First-principles data

transition-state theory on ωB97M-V//r²SCAN+rVV10 run on amorphous HfO2 with 6.7 OH per nm², reaction O-H* + SiMe2(nOct)(NMe2) → O-SiMe2(nOct)* + HNMe2 (SiMe2(nOct)(NMe2) = (dimethylamino)dimethyl(octyl)silane), 2.39 nm² cell, gas at 10 Pa (remark: r2SCAN+rVV10 missed its lab check on sticking probabilities; a lower path may exist; one patch of a glass that a learned potential made) finished: log10 of the back-reaction rate constant in s⁻¹ at 250 °C = -5.7, log10 of the reaction probability at 250 °C = -8.4
rev-vdW-DF2//r²SCAN+rVV10 run on bare TiN(100), reaction Mo(CO)6 → Mo(CO)5* + CO* at a full inhibitor layer of pyrrole (bound by pyrrole → C4H4N* + ½ H2; 3.9 per nm²), 1.78 nm² cell (remark: not checked against measurements; from a constrained structure, not a true saddle; the inhibitors move aside, over an unknown barrier) finished: transition-state energy relative to the separated reactants = 1.95 eV, barrier height measured from the adsorbed state = 2.28 eV, increase in TS energy caused by the inhibitor, relative to the uninhibited surface, each at its best site = 2.52 eV
transition-state theory on r²SCAN+rVV10 run on amorphous SiO2 with 4.1×10¹⁴ OH/cm², reaction O-H* + Hf(NMe2)4 → O-Hf(NMe2)3* + HNMe2 (Hf(NMe2)4 = tetrakis(dimethylamido)hafnium) at a full inhibitor layer of (dimethylamino)dimethyl(octyl)silane (bound by SiMe2(nOct)(NMe2) + H* → SiC10H23* + C2H7N; 2.8 per nm²), less one molecule per cell,, 1.45 nm² cell, gas at 10 Pa (remark: not checked against measurements; one patch of a glass that a learned potential made; the reference layer relaxed to a lower form; the slab has a lower form; with estimated vibrations) finished: base-10 logarithm of the per-site net rate in s⁻¹ at 150 °C, assuming no competing reactions = -4.3, base-10 logarithm of the per-site net rate in s⁻¹ at 250 °C, assuming no competing reactions = -4.7, base-10 logarithm of the per-site net rate in s⁻¹ at 350 °C, assuming no competing reactions = -4.9
rev-vdW-DF2//r²SCAN+rVV10 run on bare W(110) slab, reaction Hf(NMe2)4 → Hf(NMe2)3* + NMe2* (Hf(NMe2)4 = tetrakis(dimethylamido)hafnium) at a full inhibitor layer of 1-octanethiol (bound by OctSH → C8H17S* + ½ H2; 6.1 per nm²), 1.48 nm² cell (remark: not checked against measurements; from a constrained structure, not a true saddle; the inhibitors move aside, over an unknown barrier) finished: transition-state energy relative to the separated reactants = 14.96 eV, barrier height measured from the adsorbed state = 15.40 eV, increase in TS energy caused by the inhibitor, relative to the uninhibited surface, each at its best site = 17.96 eV